Calculated properties

Ba4Ti3O10 [Fmm2] by DFT-r2SCAN (remark: signs depend on the cell's orientation) => Pockels coefficient (r33) -21.9 pm/V, Pockels coefficient (r51) -14.2 pm/V, Pockels coefficient (r13) -10.2 pm/V, Pockels coefficient (r42) -9.21 pm/V, Pockels coefficient (r23) -8.30 pm/V
Zn3Ta2O8 [C2/c] by DFT-r2SCAN => electron Frohlich coupling 2.16, electron polaron binding 160 meV, electron polaron mass 1.2 m_e, mean longitudinal polar phonon 72 meV
Mg2Al2S5 [P-3m1] by r2SCAN+rVV10 => isochoric specific heat at 298 K 0.734 J/(g K)
Cs7Cd3Br13 [I4/mcm] by r2SCAN+rVV10 => nearest neighbours (Cd–Br) 2.57 Å, nearest neighbours (Cs–Br) 3.44 Å
Mg2V3O8 [P63mc] by r2SCAN+U => theoretical least direct gap 0.93 eV
Y3NTe3 [P21/c] by r2SCAN with spin–orbit coupling => undoped Seebeck coefficient with scattering by density of states (900 K) 684 μV/K
Sm2MgGe2 [P4/mbm] by DFT-r2SCAN => mean phonon frequency (Sm) 108 cm-1, mean phonon frequency (Mg) 197 cm-1, mean phonon frequency (Ge) 153 cm-1
BaPdSe2 [Cmcm], T = 300 K by r2SCAN+rVV10 => median free path (heat carriers) 7.6 nm, median speed (heat carriers) 1.5 km/s, median lifetime (heat carriers) 5.2 ps
Sr7CaPd2O12 [R32] by DFT-r2SCAN => largest longitudinal e 0.02 C/m², largest longitudinal d 0.2 pC/N, largest shear d 0.3 pC/N, size of hydrostatic d 0.0 pC/N, largest longitudinal g 1.2 mV m/N, largest thickness coupling k2 0.0 %
CdSnAsP [R3m] by r2SCAN+rVV10 => mean on site force constant (Cd) 102 N/m, mean on site force constant (Sn) 155 N/m, mean on site force constant (As) 123 N/m, mean on site force constant (P) 163 N/m
Zr6C3O2 [C2/m] by DFT-r2SCAN => electron phonon coupling lambda 0.36, three lowest branches share of lambda 11 %, superconducting temperature 0.21 K, superconducting temperature anisotropic 0.24 K, superconducting temperature by McMillan's formula 0.25 K, superconducting temperature by Allen and Dynes formula 0.25 K
cesium hypophosphite (CsH2PO2) [Pnma], CB electrons by HSE06 with spin–orbit coupling => Seebeck coefficient at 600 K (doping 1e+18 per cm³) -699 μV/K, Seebeck coefficient at 600 K (doping 1e+19 per cm³) -501 μV/K, Seebeck coefficient at 600 K (doping 1e+20 per cm³) -305 μV/K, Seebeck coefficient at 600 K (doping 1e+21 per cm³) -125 μV/K